Simulation summary

With MACE-MPA-0 (machine-learned potential), we obtain for In4AlN5 (R3m) a mean atomic volume of 15 Å^3/atom.

Calculations on La$_3$Y$_2$Ta$_2$O$_{12}$ (Cm) with PBEsol yield an isotropic aggregate V$_S$ of 2.970 km s⁻¹ and a Debye temperature derived from elastic moduli of 407.1 K.

With PBEsol+DMFT, we obtain for ZrTiAu2Al2 (C2/m) a max. long-lived d moment (PM state) of 0.545 μB, a largest unscreened (instantaneous) d-shell local moment of 1.720 μB and a quasiparticle mass enhancement 1/Z of 1.313.

With PET-MAD-S 1.6 (machine-learned potential), we obtain for Zr4Ti3VAs4 (C2/m) a bulk modulus of 122 GPa.

With PBEsol, we obtain for Ru$_2$W$_2$CN (I-4m2) an E$_{form}$ of 0.2 eV atom⁻¹.

Calculations on Cs$_3$PS$_3$ (R3m) (ε = +1.5% along [1-100], all other strain components zero) with PBEsol (remark: without LO-TO splitting) yield a highest phonon wavenumber at q = 0 (without LO–TO splitting) of 439 cm^-1.

Calculations on Mg3Zn2Cu (Cmmm) with r2SCAN yield an E$_{form}$ of -0.1 eV atom⁻¹.

With HSE06, we obtain for LaHfPt$_2$Ge$_2$ (P-3m1) a bulk modulus of 130 GPa.

Calculations on In7P3AsSb3 (R3m) with r2SCAN (remark: without LO-TO splitting) yield a highest phonon wavenumber at q = 0 (without LO–TO splitting) of 313 cm^-1.

Calculations on Hg2AsI2 (P-1) with rVV10 yield a calculated bandgap of 1.3 eV.

With LDA, we obtain for Zr4C5 (I4/m) (on the lattice of Ti4C5) a density of states N(E) averaged over approximately E$_F$ ± 0.2 eV of 0.336 states/eV per atom.

Calculations on AlSiP (P3m1) (-4.5% uniaxial strain along [0001], other dimensions held) with GW (G₀W₀@r2SCAN) yield a calculated bandgap of 1.5 eV.